Calculated properties

One CO2 molecule in TiSi₂O₆ in the amorphous state (at one cell's lowest site, centred 3.13 Å from the nearest atom of the undisturbed glass, closest contact O to Ti 2.54 Å, at rest) was studied in r2SCAN+rVV10 (remark: a learned potential made the glass; for the intact gas, which may also react with the glass), where its rigid-host harmonic frequency ω of guest mode 7 (in descending order of frequency) equals 80 cm-1, its rigid-host harmonic frequency ω of guest mode 8 (in descending order of frequency) equals 80 cm-1 and its rigid-host harmonic frequency ω of guest mode 9 (in descending order of frequency) equals 60 cm-1.